First-principles data

compound & symmetry & system & method & result \\
\hline
SrPd2As2 & P4/mmm & - & revPBE & density of states within about 0.4 eV of the Fermi level 0.415 states/eV per atom \\
In$_3$P$_2$As & P3m1, no. 156 & neutral As vacancy defect, calculated in a cell of 24 atoms & HSE06 & calculated widest gap near the Fermi level 0.458 eV; calculated gap between filled and empty levels 0.000 eV \\
InS & P6$_3$/mmc, no. 194 & 2D sheet, layer count 2 & revPBE+D3(BJ) & electron affinity 4.59 eV \\
AlBN2 & P3m1 & (11-20) surface, 5.7 Å film & PBE & mean distance to the nearest neighbour 1.550 Å; distance between the film's outermost nuclei 4.675 Å; shortest distance between two atoms 1.450 Å \\